Simulation summary

tantalum niobium cobalt phosphide (Ta3NbCo4P4) (space group Pm)
functional: SevenNet-l3i5 (machine-learned potential)
incompressibility: 242 GPa

Mg2VO4 (space group Fd-3m), Hf substituting for V, 1 in 4
functional: GAM
DOS within ~0.4 eV of EF: 0.283 states/eV per atom
spin polarisation in the vicinity of the Fermi level: 99.95 %
total magnetization of the cell: 2.999 μ_B
maximum local spin moment: 1.160 μ_B

Ru-Pt-Cu-Al compound Ru2PtCuAl2 (space group Cmmm)
functional: r2SCAN
atomic volume: 13.3 Å³ per atom

V (space group Im-3m), (001) surface, 5.9 Å film
functional: PET-OMat-S (machine-learned potential)
surface energy γ: 2.46 J/m²
expt.: V (bcc, Im-3m): mean surface energy 2.5 J/m²

La-Ag-In-Al compound La2Ag3InAl4 (space group P-4m2), neutral silver vacancy (5-fold site), 30-atom simulation cell
functional: TM
DOS within ~0.4 eV of EF: 0.509 states/eV per atom

(11-20) wurtsalt ZnZrN2 surface (space group P3m1), 9.8-Å-thick slab
functional: r2SCAN
calculated minimum direct band gap: 2.697 eV

hafnium platinum indium antimonide (Hf2Pt2InSb) (space group I-42d)
functional: r2SCAN+D3(BJ)
atomic volume: 21.1 Å³ per atom

platinum boride (Pt4B) (space group R-3m), (0001) surface plane, 10.5-Å-thick slab
functional: r2SCAN
surface energy γ: 1.35 J/m²

manganese rhodium boride (Mn2Rh6B) (space group Fm-3m), (111) surface plane, 8.9-Å-thick slab
functional: r2SCAN
calculated electronic band gap: 0.00 eV

calcium hafnium sulfide (CaHf4S8) (space group R-3m)
functional: MS-B86bl
DOS within ~0.4 eV of EF: 0.318 states/eV per atom

Sc-Pt-In compound Sc4PtIn3 (space group P4/mmm), (110) surface plane, 9.1-Å-thick slab
functional: PBEsol
vacuum work function: 3.78 eV

(010) marcasite-type OsTe2 surface, 16.0-Å-thick slab
functional: HSEsol
calculated minimum direct band gap: 0.562 eV

Si5GeSn4 (space group I-4m2), neutral silicon vacancy (site 1 of 3), 30-atom simulation cell
functional: HSE06
calculated ε(lowest unoccupied) − ε(highest occupied): 0.000 eV

La-Ni-Bi compound LaNiBi (space group P6_3/mmc), cadmium on the bismuth site, on 1 of 12 sublattice sites
functional: r2SCAN+rVV10
substitution energy E_sub: 1.94 eV

InGa5P2As4 (space group Pmm2), cadmium on the gallium site (site 1 of 5), on 1 of 10 sublattice sites
functional: r2SCAN
substitution energy E_sub: 1.35 eV

yttrium telluride (Y5Te), (110)-oriented film, ca. 13 Å thick, outermost yttrium exchanged for lutetium
functional: PBEsol
vacuum work function: 3.04 eV